Computed values

Formula  Symmetry  Case  Functional  Result
VBaCsF7  Cmcm, orthorhombic  -  PBE+U  a 7.430 Å; length of lattice vector b 11.66 Å; unit cell dimension c 9.015 Å
Ag2NaPS4  I-42m, tetragonal  -3.6% [001] uniaxial strain  DFT-LDA  a 6.052 Å; unit cell dimension c 9.041 Å; ρ 3.991 g/cm^3; average nearest-neighbour interatomic distance 2.247 Å; minimum distance from S to its nearest neighbors 2.051 Å; longest S bond length in the first coordination shell 2.051 Å
Bi2In3Ag3  Pmm2, orthorhombic  under 4 GPa  GGA-PBE  a 4.434 Å; length of lattice vector b 6.094 Å; unit cell dimension c 6.946 Å; ρ 9.608 g/cm^3; average nearest-neighbour interatomic distance 2.928 Å; ⟨d⟩ from the Bi site to its 10 NNs 3.288 Å
In3AlN4  Pm  -  r²SCAN  a 5.556 Å; length of lattice vector b 3.419 Å; unit cell dimension c 5.973 Å; ρ 6.256 g/cm^3; average nearest-neighbour interatomic distance 2.021 Å; β (conventional cell) 90.24 deg
TiTa5C6  C2/m, monoclinic  -1.5% biaxial strain parallel to (001)  r²SCAN  a 16.09 Å; length of lattice vector b 3.102 Å; unit cell dimension c 5.484 Å; ρ 13.15 g/cm^3; average nearest-neighbour interatomic distance 2.197 Å; minimum distance from Ti to its nearest neighbors 2.190 Å
Ni3CoHf2Si4  C222, orthorhombic  -  GGA-PBE  a 5.292 Å; length of lattice vector b 9.702 Å; unit cell dimension c 5.290 Å; ρ 8.611 g/cm^3; average nearest-neighbour interatomic distance 2.381 Å
Fe8TaZr3  R3m, rhombohedral  -  GGA-PBE  a 4.926 Å; unit cell dimension c 24.18 Å
ErDy2Co13B2  P6/mmm  -  GGA-PBE  a 4.959 Å; unit cell dimension c 10.76 Å
Ni2Fe2Nb9Si  I4/mcm, tetragonal  -  GGA-PBE  a 13.26 Å; unit cell dimension c 5.021 Å
ordered Zn0.25Cd0.75Se  I-42m, tetragonal  -0.8% [110] uniaxial strain  PBE+D3(BJ)  a 6.384 Å; unit cell dimension c 9.198 Å; ρ 6.365 g/cm^3; average nearest-neighbour interatomic distance 2.619 Å; minimum distance from Zn to its nearest neighbors 2.556 Å; longest Zn bond length in the first coordination shell 2.564 Å
InAgBr2  P-3m1, trigonal  +1.5% biaxial strain parallel to (0001)  GGA-PBE  a 4.386 Å; unit cell dimension c 7.375 Å; ρ 5.168 g/cm^3; average nearest-neighbour interatomic distance 3.049 Å; minimum distance from Br to its nearest neighbors 2.955 Å; longest Br bond length in the first coordination shell 2.955 Å
TaNb5As2P4  Imm2  +1% biaxial strain in the (001) plane  GGA-PBEsol  a 3.387 Å; length of lattice vector b 3.391 Å; unit cell dimension c 33.91 Å; ρ 7.838 g/cm^3; average nearest-neighbour interatomic distance 2.540 Å; minimum distance from Nb to its nearest neighbors 2.515 Å